First-principles data

Q: What does r²SCAN+rVV10 give for the reaction SiH2Cl* → SiHCl* + H* (decomposition of an adsorbed fragment; the group's H moves to a surface Si atom that is three or more bonds from its site, and its Si atom bonds to a surface Si atom that is two bonds from its site) at the two atoms of one dimer (Si-SiH2Cl and Si-Cl) on otherwise clean Si(001)-2×1, strained by −1.5% in its plane (2.29 nm² cell) (remark: not checked against measurements)?
A: The energy of reaction is -0.90 eV.

Q: What does ωB97M-V//r²SCAN+rVV10 give for the reaction HfCl4 → HfCl3* + Cl* at a full inhibitor layer of trimethoxy(propyl)silane (bound by Si(nPr)(OMe)3 + H* → SiC5H13O2* + CH4O; 2.5 per nm²) on amorphous HfO2 surface bearing 6.7 OH groups per nm² (surface cell area 1.19 nm²) (remark: not checked against measurements; in the adsorbed product the ligand only bridges to the surface; one patch of a glass that a learned potential made)?
A: The reaction energy from the separated reactants to the adsorbed products is -1.65 eV.